Simulation summary

## Rb2MgCdF6 in Fm-3m, under biaxial strain of +2% in the (001) plane
PBEsol+D3 results
remark: doubtful
hole mass (harmonic mean over directions): 3.247 m_e

## Cs2AlGaS4 in C2
DFT-PBEsol results
remark: doubtful
hole mass (harmonic mean over directions): 2.608 m_e

## Li3SO4F in P-43m
DFT (r2SCAN) results
remark: doubtful
hole mass (harmonic mean over directions): 4.392 m_e

## C8H18N2O4 in C2/m
r2SCAN+rVV10 results
remark: doubtful
hole mass (harmonic mean over directions): 3.682 m_e

## C16H11IO in P1
rVV10 results
hole mass (harmonic mean over directions): 2.023 m_e

## MnGe3SSe3 in Cm
LMBJ results
remark: not the ground state
hole mass (harmonic mean over directions): 0.142 m_e
largest spin moment on one atom: 4.187 μB

## Pb2TiSnO6 in Fm-3m
DFT (r2SCAN) results
hole mass (harmonic mean over directions): 0.574 m_e

## C10O10Tc2 in C2/c
rVV10 results
remark: doubtful
hole mass (harmonic mean over directions): 4.661 m_e

## α-copper gallium oxide, ε_[11-20] = +0.75%, uniaxial
DFT (r2SCAN) results
remark: doubtful
hole mass (harmonic mean over directions): 1.677 m_e

## GaSiO3 in P-31m, +2.25% shear deformation between [1-100] and [0001]
BLYP results
hole mass (harmonic mean over directions): 0.532 m_e
energy relative to the unstrained cell: 0.736 meV/atom
shear stress: 0.844 GPa

## KTlO in C2/m, ε_[100] = +1.6%, uniaxial
GLLB-SC results
hole mass (harmonic mean over directions): 1.800 m_e

## C2H6Cl5SeTa in Cmc21
rVV10 results
hole mass (harmonic mean over directions): 3.477 m_e

## SrCu2O2 in I4_1/amd
DFT-PBEsol results
hole mass (harmonic mean over directions): 0.685 m_e

## SnHBr3 in P6_3
rVV10 results
hole mass (harmonic mean over directions): 2.068 m_e

## t-zirconia, +0.75% shear deformation between [001] and [110]
MS1 results
remark: doubtful
hole mass (harmonic mean over directions): 1.516 m_e

## BaPb2Te3 in P-3m1
SCAN+rVV10 results
hole mass (harmonic mean over directions): 0.290 m_e